Mo₂C (molybdenum hemicarbide) (Pbcn, no. 60), Rh diffusion via vacancies, Mo-site substitution plus Mo vacancy, a < c < b cell convention | r2SCAN (remark: not checked against measurements) | impurity–vacancy binding energy (positive if attractive) 0.46 eV
IrAl (Pm-3m), Os migration by the vacancy mechanism, on Ir's site, paired with a vacancy of Ir | r2SCAN (remark: not checked against measurements; the ideal crystal is unstable in this method) | impurity–vacancy binding energy (positive if attractive) -0.10 eV
W₂C (tungsten semicarbide) (P-31m, no. 162), Na diffusion via vacancies, W-site substitutional–vacancy pair, vacancy also on the W site | RPBE on r²SCAN geometries (remark: not checked against measurements) | impurity–vacancy binding energy (positive if attractive) 0.42 eV
HfC (hafnium monocarbide) (Fm-3m, no. 225), Ti diffusion via vacancies, Hf-site substitutional–vacancy pair, vacancy also on the Hf site | PBEsol on r²SCAN geometries (remark: not checked against measurements) | impurity–vacancy binding energy (positive if attractive) 0.60 eV
IrSi (iridium monosilicide) (Pnma, no. 62), Au diffusion via vacancies, Si sublattice, paired with V_Si, lattice parameters b < a < c | r2SCAN (remark: not checked against measurements) | impurity–vacancy binding energy (positive if attractive) 0.62 eV
Pd₂Si (dipalladium silicide) (P-62m, no. 189), Sb diffusion via vacancies, Pd-site substitutional–vacancy pair, vacancy also on the Pd site | PBEsol on r²SCAN geometries (remark: not checked against measurements; the host rearranges differently round the pair and the lone vacancy) | impurity–vacancy binding energy (positive if attractive) 0.47 eV
NbC (Fm-3m), Cr migration by the vacancy mechanism, on Nb's site, paired with a vacancy of Nb | r2SCAN (remark: not checked against measurements) | impurity–vacancy binding energy (positive if attractive) 0.10 eV
Ti₂CN (I4₁/amd, no. 141), Cr diffusion via vacancies, ordered alloy, substitutional on the Ti site, paired with a Ti vacancy | r2SCAN (remark: not checked against measurements) | impurity–vacancy binding energy (positive if attractive) 0.14 eV